Calculated properties

When CdZn3(NH2)2F6 (Pmn21) is calculated with HSE06, the calculated band gap with spin-orbit coupling is 4.69 eV, the density is 3.77 g/cm³ and the energy above competing phases is 21 meV/atom. We ran HSE06 on lithiotantite (LiTa₃O₈) and found that its calculated least direct gap is 5.33 eV, its calculated band gap with spin-orbit coupling is 5.23 eV, its density is 8.18 g/cm³ and its energy above competing phases is -6 meV/atom.